Calculated properties

C2H4LiNaO5 (P-1) was studied in r2SCAN+rVV10, where its shear modulus equals 9.3 GPa, its Young's modulus E equals 24.8 GPa, its negative ratio of transverse to axial strain equals 0.34, its D_calc equals 1.76 g/cm3, its bulk modulus equals 23.4 GPa and its universal anisotropic index equals 1.5.
Within hybrid DFT (HSE06), Ac2MgS6Ti (C2/m) is found to have a calculated smallest direct band-gap energy E_g,dir of 1.84 eV, a calculated fundamental gap including spin–orbit effects of 1.79 eV and a calculated E_g^dir (with SOC) of 1.82 eV.
Within DFT (r2SCAN), the 99Ru Mössbauer spectrum of Hf5Ru4Au (P4/mmm) is found to have an average isomer shift relative to Ru metal of -0.07 mm/s.
Within r2SCAN+U, CaCu3O14P4 (P21/c) is found to have a volume of 11.2 A^3/atom.
cubic gadolinium pyrogermanate was studied in DFT (r2SCAN), where its number of electrons in occupied 5d states per Gd atom equals 1.1, its normalized first moment of the occupied Gd 5d projected density of states about the VBM equals -2.86 eV, its number of electrons in occupied 4f states per Gd atom equals 7.1, its normalized first moment of the occupied Gd 4f projected density of states about the VBM equals -2.20 eV, its number of electrons in occupied 4s states per Ge atom equals 0.6 and its normalized first moment of the occupied Ge 4s projected density of states about the VBM equals -7.38 eV.
Within r2SCAN shifted to the HSE06 gap, B2IrO6Rh (R-3) is found to have a refractive index for 589 nm light polarised normal to the c axis of 2.61 and a refractive index along the c axis at 589 nm of 2.52.
The 99Ru Mössbauer spectrum of Nb6Ru5V (Cmmm) was studied in DFT (r2SCAN), where its average isomer shift relative to Ru metal equals 0.05 mm/s.
Within r2SCAN+U, O9Pu3Rb (P-1) is found to have a net spin moment μ_S from a spin-orbit calculation of 6.61 μB per formula unit.
Within r2SCAN+rVV10, K2PuS4Sc (P2/m) is found to have an average electron effective mass of 9.90 m_e.
BaAg2SiTe2Se2 (C2) was studied in r2SCAN+rVV10, where its hole effective mass at 6° from the normal to the ab plane equals 0.24 m_e, its hole effective mass at 6° from the a axis equals 0.42 m_e and its effective hole mass parallel to b equals 0.57 m_e.
Ag6Ga8Sn (R-3) was studied in DFT (r2SCAN), where its average Ag Bader charge equals -0.15 e, its average Ga Bader charge equals 0.07 e and its average Sn Bader charge equals 0.30 e.
Bi3CaPd (Amm2) was studied in r2SCAN+rVV10, where its average Ca Bader charge equals 1.40 e, its average Pd Bader charge equals -0.70 e and its average Bi Bader charge equals -0.23 e.
Within DFT (r2SCAN), Sb3ZnZr2 (P-4m2) is found to have an average Zr Bader charge of 1.44 e, an average Zn Bader charge of -0.14 e and an average Sb Bader charge of -0.91 e.
Within hybrid DFT (HSE06), CuEuLaS3 (Pnma) is found to have a calculated smallest direct band-gap energy E_g,dir of 1.16 eV.
Within DFT (r2SCAN), SrCa2Al4 (Immm) (remark: metallic, and in good metals electrons carry most of the heat) is found to have a Pugh's ductility index (B/G) of 1.32, a P-wave velocity V_P of 5.49 km s⁻¹, a v_t of 3.37 km s⁻¹, a v_m of 3.72 km s⁻¹, a Θ_D of 368 K and a κ_ph,min of 0.75 W/(m K).
Within r2SCAN+rVV10, La5SiTe4 (I4/m) is found to have a second-order elastic constant C16 of 22.1 GPa.